{"compound": "fragmentation of adsorbed Ti(CH₃)₂Cl₂ into Ti(CH₃)Cl₂ and CH₃ adspecies on Al-terminated Al₃Ti(110)", "method": "harmonic transition-state theory on RPBE//rev-vdW-DF2", "remark": "the saddle has no imaginary mode on a rigid slab", "log10 of the rate constant of the forward reaction in s⁻¹ at 200 °C": 9.3, "log10 of the rate constant of the forward reaction in s⁻¹ at 300 °C": 10.2, "log10 of the rate constant of the forward reaction in s⁻¹ at 400 °C": 10.8, "log10 of the reverse rate constant in s⁻¹ at 300 °C, per site at unit coverages": 9.0}
{"compound": "process Si(SiCl₃)Cl(g) + e⁻ → Si(SiCl₃)(g) + Cl⁺(g) + 2e⁻", "method": "ωB97M-V//ωB97X-D3(BJ)", "remark": "not checked against measurements", "0 K thermochemical threshold energy [eV]": 17.26}
{"compound": "hcp Ti(0001)/fcc Al(111) interface", "system": "stack given from the bottom up, maximum strain 2%, parallel close-packed rows", "method": "r²SCAN", "remark": "an idealized interface", "interfacial separation between the underlying Ti and the overlying Al [angstrom]": 2.28, "shortest Ti–Al bond length at the Ti(bottom)/Al(top) interface [angstrom]": 2.82}
{"compound": "the gas-phase reaction MoOF4 + SiCl(OSiH3)3 → Mo(OSi(OSiH3)3)ClF4", "system": "second reactant: a molecular model of a chloride; surface modeled: silica", "method": "transition-state theory with Eckart tunneling on PBE0-D3(BJ)//ωB97X-D3(BJ)", "remark": "not checked against measurements", "log10 k at 100 °C (high-pressure limit, k in cm³ molecule⁻¹ s⁻¹)": -32.8, "log10 k at 200 °C (high-pressure limit, k in cm³ molecule⁻¹ s⁻¹)": -29.4, "log10 k at 300 °C (high-pressure limit, k in cm³ molecule⁻¹ s⁻¹)": -27.1, "log10 k at 400 °C (high-pressure limit, k in cm³ molecule⁻¹ s⁻¹)": -25.5}
{"compound": "dissociation of adsorbed SiClF₂ into SiClF* and F* on Si-terminated Mo₅Si₃(110)", "method": "harmonic transition-state theory on rev-vdW-DF2", "remark": "this method missed its lab check on barriers", "log10 of the rate constant of the forward reaction in s⁻¹ at 200 °C": 6.7, "log10 of the rate constant of the forward reaction in s⁻¹ at 300 °C": 7.8, "log10 of the rate constant of the forward reaction in s⁻¹ at 400 °C": 8.5, "log10 of the reverse rate constant in s⁻¹ at 300 °C, per site at unit coverages": 8.4}
{"compound": "gas-phase reaction MoO2Br2 → MoO2Br + Br", "method": "a collision-limit estimate on CCSD(T)//PBE0-D3(BJ) with Lindemann falloff", "remark": "not checked against measurements", "log10(k_max / s⁻¹) at 300 °C in 100 Pa N₂, with k_max an upper bound on the rate constant": -15.8}
{"compound": "bare, unpassivated (0001) surface of the α polymorph of Al₂O₃", "system": "N atom (bonded to 2 C and Zr) of intact adsorbed ZrCp(NMe2)3, adsorbed at an areal density of 0.73/nm²", "method": "PBEsol ΔSCF on r2SCAN+rVV10 geometries", "remark": "not checked against measurements; partly dissociated, with a bond stretched by over 18%; at best metastable, as a reacted form is lower", "ΔEB(N 1s) vs. gas-phase CpZr[N(CH3)2]3 (N bonded to 2 C and Zr) [eV]": -0.05}
{"compound": "reaction Ru(chd)(CO)3* → Ru(chd)(CO)2* + CO* on Ru(0001) precovered with 3.8 NH per nm²", "system": "1.59 nm² cell, chd: 1,3-cyclohexadiene", "method": "r2SCAN+rVV10//rev-vdW-DF2", "remark": "the same calculation in rev-vdW-DF2 missed its lab check on clean surfaces' barriers", "forward activation barrier from the adsorbed reactant [eV]": 0.07, "transition-state energy referenced to the vapour-phase reactant [eV]": -3.72, "ΔΔE_TS (covered − clean, each vs. gas phase) [eV]": 0.44}
{"compound": "ligand substitution [Cd(NO₃)(H₂O)₅]⁺ + NO₃⁻ → [Cd(NO₃)₂(H₂O)₄] + H₂O in aqueous solution", "system": "ligand, in any protonation state: nitrate", "method": "ωB97M-V/C-PCM//B3LYP-D4 with no outer waters", "remark": "the same calculation in ωB97M-V/SMD missed its lab check", "decadic logarithm of the complexation constant at 25 °C": 2.4}
{"compound": "rhombohedral germanium(II) telluride", "system": "germanium-site ruthenium, dopant-favourable growth limit, (Δμ_Ru, Δμ_Ge) = (-1.07, 0) eV with respect to the elements", "method": "r2SCAN+rVV10 with HSE06 band edges", "remark": "not checked against measurements", "E_form at the VBM (q = 0) [eV]": 1.93, "E_form at the VBM (q = -1) [eV]": 2.71, "E_form at the VBM (q = -2) [eV]": 2.78, "E_form at the VBM (q = -3) [eV]": 3.07, "E_form at the VBM (q = -4) [eV]": 3.66, "energy of defect formation with the Fermi level at the gap centre [eV]": 1.93}
{"compound": "Σ33 (441)[1-10] symmetric tilt grain boundary in fcc Ag", "method": "r²SCAN", "remark": "this method missed its lab check; a lower structure may exist; may depend on the cell's size", "specific grain boundary energy [J/m^2]": 0.475, "Vxs/A [angstrom]": 0.24}
{"compound": "clean (100)-oriented TiN surface", "system": "surface N atom (bonded to 5 Ti, and to Si of the adsorbate; 0.3 Å above the adsorbate-free surface's top heavy atom) beside the adsorbed product of the step SiMe3Cl → SiMe3* + Cl*, adsorbed at an areal density of 0.86/nm²", "method": "r2SCAN+rVV10", "remark": "the product may have lower forms", "minimum bond distance r_min(N–Ti) [angstrom]": 2.24, "longest N–Ti bond length [angstrom]": 2.39, "N(surface)-Si(adsorbate) bond distance [angstrom]": 1.76}
{"compound": "SiCO glass without hydrogen (carbon content 9 at.%, represented by Si₄₂C₁₀O₆₄)", "system": "reaction Si-O + HCl → Si-Cl + H-O of one molecule with one Si-O bond, in the activated complex for reaction at Si in 4-fold O coordination, cleaving a typical 1.63 Å bond to O that links 2 Si at an angle of 134°", "method": "r2SCAN+rVV10", "remark": "the glass is a bond-switching model; the attacked bond doesn't fully break", "attacked-Si Bader charge [e]": 3.21, "partial charge (Bader) on the leaving O [e]": -1.57, "Bader charge on the Cl atom of the molecule [e]": -0.74, "Bader effective charge of the H atom that undergoes transfer [e]": 0.70}
{"compound": "monoclinic HfO2", "space_group": "P21/c", "system": "Sc on Hf's site next to interstitial H, charge 0, C1 symmetry, local vibrational mode: the 3rd highest of 3, a bend or wag of H across its bond to O", "method": "HSE06 at r2SCAN's lattice", "remark": "may lie within the host's longitudinal optical band", "vibrational frequency in the harmonic approximation [1/cm]": 884}
{"compound": "amorphous Ga2O3", "system": "O atom (neighbours Ga at 1.89 Å (which has 4 O), Ga at 1.93 Å (4 O), Ga at 2.00 Å (5 O); 2.53 Å from the defect) at an O vacancy (charge +1; the missing O was bonded to 3 Ga; nearest metals Ga at 1.8 Å, Ga at 1.8 Å, Ga at 2.8 Å, Ga at 3.1 Å and Ga at 3.6 Å)", "method": "LAK on r2SCAN geometries", "remark": "a learned potential made the glass; this form is never the stable one in HSE06", "site-projected s spin magnetisation (PAW sphere) [electrons]": 0.012, "l = 1 projected spin population in the atom's PAW augmentation sphere [electrons]": 0.086}
{"compound": "isolated Mn⁰–I⁰ atom pair", "system": "positive sign corresponds to δ+ on I, lowest electronic state obtained", "method": "scalar-relativistic r2SCAN", "electric dipole moment at an internuclear distance of 0.7 Å [D]": -1.29, "electric dipole moment at an internuclear distance of 0.8 Å [D]": -3.37, "electric dipole moment at an internuclear distance of 0.9 Å [D]": -1.45, "electric dipole moment at an internuclear distance of 1 Å [D]": -0.20, "electric dipole moment at an internuclear distance of 1.1 Å [D]": -0.08, "electric dipole moment at an internuclear distance of 1.2 Å [D]": 0.42}